Simulation summary

At the r2SCAN+rVV10 level, the reaction ZrCp(NMe2)3 → Zr(C5H5)(NMe2)2* + NMe2* (dissociative adsorption) on bare β-Si3N4(0001) (1.50 nm² cell) shows a Hirshfeld charge of the reacting Zr atom (at the transition state) of 0.99 e and a change in the cell's outward dipole (with the products adsorbed, from the surface before the step) of 1.60 e Å.